First-principles data

tetragonal RuCuAl₃ [I4mm], neutral oxygen interstitial (Oᵢ), 25-atom supercell, referenced to the pure elements | PBEsol | defect formation energy: -2.35 eV
rhombohedral zinc monoxide [R3m], neutral zinc monovacancy (VZn) (site 1 of 4), O-rich environment, 32 atoms per supercell | PBEsol | defect formation energy: 2.54 eV
monoclinic V₂Al₃ [C2/m], neutral vanadium-on-aluminum antisite defect (14-fold site), V-rich environment, 30 atoms per supercell | r2SCAN | defect formation energy: 0.22 eV
AlAsSe3 [C2/m], neutral Ar interstitial, 30-atom cell, from the pure elements | LDA (remark: doubtful: it includes the strain energy of another functional's geometry) | defect formation energy: 0.37 eV
trigonal MgZn₂SeTe₂ [P3m1], neutral interstitial zinc (Znᵢ), 24-atom supercell, referenced to the pure elements | PET-OMat-S (machine-learned potential) | defect formation energy: 1.78 eV
tetragonal TaRu₃IrCo₃ [P4̄m2], neutral iridium monovacancy (VIr), 32-atom supercell, referenced to the pure elements | PET-OMat-S (machine-learned potential) | defect formation energy: 2.36 eV
rhombohedral Zn₃InAlSe₆ [R3], neutral selenium monovacancy (VSe) (next to 1 Al, 1 In and 1 Zn), 33-atom supercell, referenced to the pure elements | SCAN+rVV10 (remark: doubtful: it includes the strain energy of another functional's geometry) | defect formation energy: 2.68 eV
MgHfO3 [R-3], neutral Xe interstitial, 70-atom cell, from the pure elements | r2SCAN | defect formation energy: 10.66 eV